DFT results

Formula; Space group; Functional; Calculated spin-orbit-corrected G0W0 minimum direct gap [eV]; Calculated minimum direct gap minus fundamental gap from G0W0 with spin-orbit coupling [eV]
orthorhombic LiZnTaO4; Imma; G₀W₀@r2SCAN (with r2SCAN's spin-orbit coupling added); 4.49; 0.21